First-principles data

- Mo3O5 (C2/c): hybrid DFT (HSE06) enthalpy of formation -1.7 eV per atom
- AgSiTe<sub>2</sub> (P4/nmm): r2SCAN+rVV10 enthalpy of formation 0.1 eV per atom
- Sc3MoN5 (R-3m): DFT (r2SCAN) enthalpy of formation -1.4 eV per atom
- BeBPSO<sub>8</sub> (P2): DFT (r2SCAN) enthalpy of formation -2.2 eV per atom
- TaSi (Cmcm): DFT (r2SCAN) enthalpy of formation -0.4 eV per atom
- Ga<sub>3</sub>CrTe<sub>6</sub> (P2/c): r2SCAN+rVV10 enthalpy of formation -0.4 eV per atom
- Sc<sub>2</sub>HfSi (I-4): DFT (r2SCAN) enthalpy of formation -0.5 eV per atom
- Cu<sub>2</sub>ZrRuO<sub>6</sub> (Pmn2<sub>1</sub>): DFT (r2SCAN) enthalpy of formation -1.7 eV per atom
- NiFeHfO<sub>5</sub> (P2<sub>1</sub>/c): r2SCAN+U enthalpy of formation -2.2 eV per atom
- AlGeBO<sub>5</sub> (Pnnm): r2SCAN+U enthalpy of formation -2.6 eV per atom
- Li26AgBi9 (P63/mcm): r2SCAN+rVV10 enthalpy of formation -0.6 eV per atom
- Y<sub>2</sub>ScNi<sub>2</sub>Bi<sub>5</sub> (C2/m): r2SCAN+rVV10 enthalpy of formation -0.6 eV per atom